Calculated properties

1. HfNiSi3 (Cmmm, orthorhombic): HSE density of states within about 0.2 eV of the Fermi level 0.160 states/eV per atom
2. BaAu2BiSb (P4/nmm), (100) surface, 9.9 Å film: SOGGA work function 3.68 eV
3. HfTa2Se6 (C2/m, monoclinic): HISS density of states within about 0.2 eV of the Fermi level 0.381 states/eV per atom
4. Ru2PtAl3 (Cmmm, orthorhombic), neutral vacant ruthenium site (Va_Ru), 24-atom cell, from the pure elements: vdW-DF2 (remark: doubtful: it includes the strain energy of another functional's geometry) formation energy 1.30 eV